At the HISS+SOC level, a (100)-oriented Pd2Ta surface [Immm] (5.7 Å film) (remark: doubtful: it includes the strain energy of another functional's geometry) shows an E_surf of 2.4 J/m2. At the WC level, the (010) surface of SrLaCuTe3 [P21/m] (8.7 Å film) (remark: doubtful: it includes the strain energy of another functional's geometry) shows an E_surf of 0.6 J/m2. At the TM level, the (110) surface of Ir3ZnGa2 [P4/mmm] (6.4 Å film) (remark: doubtful: it includes the strain energy of another functional's geometry) shows an E_surf of 2.2 J/m2. At the HSEsol level, a (110)-oriented Zn2Cu4Y3 surface [C2/m] (11.6 Å film) (remark: doubtful: it includes the strain energy of another functional's geometry) shows an E_surf of 1.4 J/m2. At the PET-MAD-S 1.6 (machine-learned potential) level, the (100) surface of Fr2MgF4 [I4/mmm] (4.2 Å film) shows an E_surf of 0.3 J/m2. According to OFR2, the (100) surface of Zr4NiGa [I422] (6.7 Å film) (remark: doubtful: it includes the strain energy of another functional's geometry) has an E_surf of 1.9 J/m2. According to optB88-vdW, a (100)-oriented Zn2BaAsSb surface [P4/nmm] (4.8 Å film) (remark: doubtful: it includes the strain energy of another functional's geometry) has an E_surf of 0.6 J/m2. According to PET-OMAD-S (machine-learned potential), the (100) surface of Pb2SnS3 [Immm] (6.2 Å film) has an E_surf of 0.6 J/m2. According to r2SCAN meta-GGA, the (001) surface of ScFe4Si2 [P42/mnm] (5.6 Å film) (remark: doubtful: it includes the strain energy of another functional's geometry) has an E_surf of 2.1 J/m2. According to LDA (VWN), a (100)-oriented ZnCuPt2 surface [I4/mmm] (9.9 Å film) (remark: doubtful: it includes the strain energy of another functional's geometry) has an E_surf of 2.2 J/m2. According to HSEsol, a (11-20)-oriented In2Pd4LaMg surface [R-3m] (11.3 Å film) (remark: doubtful: it includes the strain energy of another functional's geometry) has an E_surf of 1.2 J/m2. At the DFT (PBEsol) level, a (001)-oriented AgAs2 surface [P2_1/c] (3.9 Å film) shows an E_surf of 0.6 J/m2.